We ran r²SCAN on BaZnGa$_2$Ge [#44] and found that its number of electrons in occupied 5p states per Ba atom is 5.9, its DOS-weighted average of E − E$_F$ over occupied Ba 5p states is -13.76 eV, its number of electrons in occupied 3d states per Zn atom is 10, its DOS-weighted average of E − E$_F$ over occupied Zn 3d states is -7.53 eV, its number of electrons in occupied 4s states per Ga atom is 1.2 and its DOS-weighted average of E − E$_F$ over occupied Ga 4s states is -6.61 eV.
We ran r²SCAN on Cr$_5$Rh$_6$As [#71] and found that its number of electrons in occupied 3d states per Cr atom is 4.9, its DOS-weighted average of E − E$_F$ over occupied Cr 3d states is -2.03 eV, its number of electrons in occupied 4d states per Rh atom is 8.3, its DOS-weighted average of E − E$_F$ over occupied Rh 4d states is -2.93 eV, its number of electrons in occupied 4s states per As atom is 1.6 and its DOS-weighted average of E − E$_F$ over occupied As 4s states is -12.31 eV.
When RuSn4 [I4/mmm] is calculated with r²SCAN, the number of electrons in occupied 4d states per Ru atom is 7.6, the DOS-weighted average of E − E$_F$ over occupied Ru 4d states is -2.34 eV, the number of electrons in occupied 5s states per Sn atom is 1.4, the DOS-weighted average of E − E$_F$ over occupied Sn 5s states is -7.66 eV, the number of electrons in occupied 5p states per Sn atom is 2.5 and the DOS-weighted average of E − E$_F$ over occupied Sn 5p states is -3.46 eV.
We ran r²SCAN on NiIr$_3$ [#44] and found that its number of electrons in occupied 3d states per Ni atom is 8.7, its DOS-weighted average of E − E$_F$ over occupied Ni 3d states is -2.28 eV, its number of electrons in occupied 5d states per Ir atom is 7.9 and its DOS-weighted average of E − E$_F$ over occupied Ir 5d states is -3.92 eV.
We ran r2SCAN+U on Bi$_2$CoTiO$_6$ [#146] and found that its number of electrons in occupied 3d states per Ti atom is 1.9, its occupied Ti 3d band centre relative to the VBM is -3.66 eV, its number of electrons in occupied 2p states per O atom is 5.0 and its occupied O 2p band centre relative to the VBM is -3.06 eV.
We ran r²SCAN on Mg$_2$B [#166] and found that its number of electrons in occupied 2p states per B atom is 3.0 and its DOS-weighted average of E − E$_F$ over occupied B 2p states is -4.16 eV.
When C8H12I2Se [C2/c] is calculated with r2SCAN+rVV10, the number of electrons in occupied 2p states per C atom is 3.2, the number of electrons in occupied 1s states per H atom is 0.7, the occupied H 1s band centre relative to the VBM is -5.58 eV, the number of electrons in occupied 4p states per Se atom is 4.0, the occupied Se 4p band centre relative to the VBM is -2.27 eV and the number of electrons in occupied 5p states per I atom is 5.1.
When Cu$_2$MnSnSe$_3$S [#8] is calculated with r²SCAN, the number of electrons in occupied 3d states per Cu atom is 9.8, the occupied Cu 3d band centre relative to the VBM is -1.86 eV, the number of electrons in occupied 3d states per Mn atom is 5.3, the occupied Mn 3d band centre relative to the VBM is -3.33 eV, the number of electrons in occupied 5s states per Sn atom is 1.3 and the occupied Sn 5s band centre relative to the VBM is -8.63 eV.
When Ti$_4$SnSb [#107] is calculated with r²SCAN, the number of electrons in occupied 5s states per Sb atom is 1.5, the DOS-weighted average of E − E$_F$ over occupied Sb 5s states is -10.52 eV, the number of electrons in occupied 5p states per Sb atom is 3.8 and the DOS-weighted average of E − E$_F$ over occupied Sb 5p states is -3.83 eV.
When RbAuPSe$_2$S [#12] is calculated with r2SCAN+rVV10, the number of electrons in occupied 4p states per Rb atom is 6.0, the occupied Rb 4p band centre relative to the VBM is -10.47 eV, the number of electrons in occupied 5d states per Au atom is 9.6, the occupied Au 5d band centre relative to the VBM is -3.16 eV, the number of electrons in occupied 3p states per P atom is 3.0 and the number of electrons in occupied 4p states per Se atom is 4.5.
We ran r2SCAN+rVV10 on C6H6As2Cl4N2 [P-1] and found that its number of electrons in occupied 4p states per As atom is 2.0, its occupied As 4p band centre relative to the VBM is -3.98 eV, its number of electrons in occupied 2p states per N atom is 3.8, its occupied N 2p band centre relative to the VBM is -4.42 eV, its number of electrons in occupied 3p states per Cl atom is 5.3 and its occupied Cl 3p band centre relative to the VBM is -2.53 eV.
We ran r²SCAN on PbBiO$_2$Br (lead bismuth oxybromide) [#63] and found that its number of electrons in occupied 6s states per Pb atom is 1.9, its occupied Pb 6s band centre relative to the VBM is -5.58 eV, its number of electrons in occupied 6p states per Pb atom is 1.0, its occupied Pb 6p band centre relative to the VBM is -2.80 eV, its number of electrons in occupied 6s states per Bi atom is 1.7 and its occupied Bi 6s band centre relative to the VBM is -8.55 eV.
We ran r2SCAN+rVV10 on CdAs$_2$ (cadmium diarsenide) [#98] and found that its number of electrons in occupied 4d states per Cd atom is 10, its occupied Cd 4d band centre relative to the VBM is -8.56 eV, its number of electrons in occupied 4s states per As atom is 1.8, its occupied As 4s band centre relative to the VBM is -10.50 eV, its number of electrons in occupied 4p states per As atom is 3.7 and its occupied As 4p band centre relative to the VBM is -2.78 eV.
We ran r²SCAN on CeMgRuRh [#47] and found that its number of electrons in occupied 4d states per Rh atom is 8.5 and its DOS-weighted average of E − E$_F$ over occupied Rh 4d states is -2.34 eV.
When La$_2$Ni$_3$Sn$_5$ [#72] is calculated with r²SCAN, the number of electrons in occupied 5d states per La atom is 2.3, the DOS-weighted average of E − E$_F$ over occupied La 5d states is -2.61 eV, the number of electrons in occupied 4f states per La atom is 0.2, the DOS-weighted average of E − E$_F$ over occupied La 4f states is -1.72 eV, the number of electrons in occupied 3d states per Ni atom is 8.9 and the DOS-weighted average of E − E$_F$ over occupied Ni 3d states is -1.96 eV.
We ran r²SCAN on RbHSO$_4$ (rubidium hydrogen sulfate) [#14] and found that its number of electrons in occupied 2p states per O atom is 4.9 and its occupied O 2p band centre relative to the VBM is -2.72 eV.
We ran r²SCAN on IrPS [Pca21] and found that its number of electrons in occupied 5d states per Ir atom is 7.9, its occupied Ir 5d band centre relative to the VBM is -2.64 eV, its number of electrons in occupied 3p states per P atom is 3.3, its occupied P 3p band centre relative to the VBM is -3.96 eV, its number of electrons in occupied 3p states per S atom is 4.4 and its occupied S 3p band centre relative to the VBM is -4.27 eV.
We ran r²SCAN on ReTc2N [P-6m2] and found that its number of electrons in occupied 5d states per Re atom is 5.8, its DOS-weighted average of E − E$_F$ over occupied Re 5d states is -3.21 eV, its number of electrons in occupied 4d states per Tc atom is 5.8, its DOS-weighted average of E − E$_F$ over occupied Tc 4d states is -3.35 eV, its number of electrons in occupied 2p states per N atom is 4.0 and its DOS-weighted average of E − E$_F$ over occupied N 2p states is -6.27 eV.
When V4Co5As5 [I-4] is calculated with r²SCAN, the number of electrons in occupied 4p states per As atom is 3.8 and the occupied As 4p band centre relative to the VBM is -3.85 eV.
We ran r²SCAN on Ca$_8$MgAu$_2$ [#12] and found that its number of electrons in occupied 5d states per Au atom is 9.8 and its DOS-weighted average of E − E$_F$ over occupied Au 5d states is -4.89 eV.
We ran r²SCAN on ZrTiMoRh [#99] and found that its number of electrons in occupied 4d states per Zr atom is 3.0, its DOS-weighted average of E − E$_F$ over occupied Zr 4d states is -2.22 eV, its number of electrons in occupied 3d states per Ti atom is 2.7, its DOS-weighted average of E − E$_F$ over occupied Ti 3d states is -1.78 eV, its number of electrons in occupied 4d states per Mo atom is 5.4 and its DOS-weighted average of E − E$_F$ over occupied Mo 4d states is -1.67 eV.
We ran r2SCAN+rVV10 on GdAtCl$_2$ [#12] and found that its number of electrons in occupied 5d states per Gd atom is 1.7, its number of electrons in occupied 4f states per Gd atom is 7.1, its occupied Gd 4f band centre relative to the VBM is -4.43 eV, its number of electrons in occupied 6p states per At atom is 5.2, its occupied At 6p band centre relative to the VBM is -0.79 eV and its number of electrons in occupied 3p states per Cl atom is 5.4.
When RbScSiSe$_4$ [#11] is calculated with r2SCAN+rVV10, the number of electrons in occupied 4p states per Rb atom is 6.0, the occupied Rb 4p band centre relative to the VBM is -10.89 eV, the number of electrons in occupied 3d states per Sc atom is 1.5, the number of electrons in occupied 3p states per Si atom is 2.3, the number of electrons in occupied 4p states per Se atom is 4.7 and the occupied Se 4p band centre relative to the VBM is -2.33 eV.
We ran r²SCAN on ScMg [#129] and found that its number of electrons in occupied 3d states per Sc atom is 2.0 and its DOS-weighted average of E − E$_F$ over occupied Sc 3d states is -0.82 eV.
We ran r2SCAN+rVV10 on KGeVTe$_3$ [#11] and found that its number of electrons in occupied 3p states per K atom is 6.0, its occupied K 3p band centre relative to the VBM is -14.86 eV, its number of electrons in occupied 4s states per Ge atom is 1.6, its occupied Ge 4s band centre relative to the VBM is -7.98 eV, its number of electrons in occupied 4p states per Ge atom is 2.4 and its number of electrons in occupied 3d states per V atom is 3.8.
We ran r²SCAN on CePtSi [#109] and found that its number of electrons in occupied 3p states per Si atom is 2.9 and its DOS-weighted average of E − E$_F$ over occupied Si 3p states is -2.84 eV.
We ran r²SCAN on YAg$_2$Sn [#59] and found that its number of electrons in occupied 4d states per Y atom is 2.1, its DOS-weighted average of E − E$_F$ over occupied Y 4d states is -2.16 eV, its number of electrons in occupied 4d states per Ag atom is 9.8, its DOS-weighted average of E − E$_F$ over occupied Ag 4d states is -5.11 eV, its number of electrons in occupied 5s states per Sn atom is 1.4 and its DOS-weighted average of E − E$_F$ over occupied Sn 5s states is -7.85 eV.
We ran r²SCAN on Fe$_3$CoGa [#8] and found that its number of electrons in occupied 3d states per Fe atom is 6.7, its DOS-weighted average of E − E$_F$ over occupied Fe 3d states is -2.75 eV, its number of electrons in occupied 3d states per Co atom is 7.8, its DOS-weighted average of E − E$_F$ over occupied Co 3d states is -2.63 eV, its number of electrons in occupied 4s states per Ga atom is 1.3 and its DOS-weighted average of E − E$_F$ over occupied Ga 4s states is -7.64 eV.
When La$_3$Ni$_2$Cu$_2$Si$_4$ [#71] is calculated with r²SCAN, the number of electrons in occupied 5d states per La atom is 2.3, the DOS-weighted average of E − E$_F$ over occupied La 5d states is -2.44 eV, the number of electrons in occupied 4f states per La atom is 0.2, the DOS-weighted average of E − E$_F$ over occupied La 4f states is -1.92 eV, the number of electrons in occupied 3d states per Ni atom is 8.9 and the DOS-weighted average of E − E$_F$ over occupied Ni 3d states is -2.07 eV.
We ran r²SCAN on Fr$_2$TlZrOF$_5$ [#107] and found that its number of electrons in occupied 6s states per Tl atom is 1.9, its occupied Tl 6s band centre relative to the VBM is -2.65 eV, its number of electrons in occupied 6p states per Tl atom is 0.5, its occupied Tl 6p band centre relative to the VBM is -3.74 eV, its number of electrons in occupied 4d states per Zr atom is 1.7 and its occupied Zr 4d band centre relative to the VBM is -3.60 eV.
When C$_8$H$_9$N$_3$S [#4] is calculated with r2SCAN+rVV10, the number of electrons in occupied 2p states per C atom is 2.7, the occupied C 2p band centre relative to the VBM is -4.99 eV, the number of electrons in occupied 1s states per H atom is 0.6, the occupied H 1s band centre relative to the VBM is -5.99 eV, the number of electrons in occupied 2p states per N atom is 3.7 and the occupied N 2p band centre relative to the VBM is -5.11 eV.
When Ba$_2$PdZn$_5$ [#63] is calculated with r²SCAN, the number of electrons in occupied 5p states per Ba atom is 6.0, the DOS-weighted average of E − E$_F$ over occupied Ba 5p states is -13.74 eV, the number of electrons in occupied 4d states per Pd atom is 9.7, the DOS-weighted average of E − E$_F$ over occupied Pd 4d states is -2.72 eV, the number of electrons in occupied 3d states per Zn atom is 10 and the DOS-weighted average of E − E$_F$ over occupied Zn 3d states is -7.40 eV.